Calculated properties

We ran r2SCAN on LaRu2P2 (I4/mmm) (-1.2% biaxial strain in the (110) plane) and found that its density of states within about 0.2 eV of the Fermi level is 0.491 states/eV per atom, its energy relative to the unstrained cell is 4.829 meV/atom and its mean in-plane stress, positive in tension is -3.602 GPa.
When Pt6Ge2Si (P-62m) (-1% uniaxial strain along [1-100]) is calculated with r2SCAN, the density of states within about 0.2 eV of the Fermi level is 0.192 states/eV per atom.
When Pt2Si (diplatinum silicide) (I4/mmm) (-0.5% biaxial strain in the (001) plane) is calculated with PBE, the density of states within about 0.2 eV of the Fermi level is 0.254 states/eV per atom, the mean Fermi velocity is 10.47 10⁵ m/s, the energy relative to the unstrained cell is 0.703 meV/atom and the mean in-plane stress, positive in tension is -1.542 GPa.
When ordered NiGe0.5Si0.5 (Pmm2) (-1% biaxial strain in the (001) plane) is calculated with WC, the density of states within about 0.2 eV of the Fermi level is 0.305 states/eV per atom and the mean Fermi velocity is 5.963 10⁵ m/s.
We ran LDA on Ni5AgSn2 (Amm2) (at 5 GPa) and found that its density of states within about 0.2 eV of the Fermi level is 0.572 states/eV per atom.
When LuNi2B2C (lutetium nickel borocarbide) (I4/mmm) (+3.6% biaxial strain in the (110) plane) is calculated with r2SCAN, the density of states within about 0.2 eV of the Fermi level is 0.472 states/eV per atom.
We ran WC on WP (tungsten phosphide) (F-43m) (at 10 GPa) and found that its density of states within about 0.2 eV of the Fermi level is 1.306 states/eV per atom.
When Si4C3Ge (Cm) is calculated with PBE, the density of states within about 0.2 eV of the Fermi level is 0.140 states/eV per atom.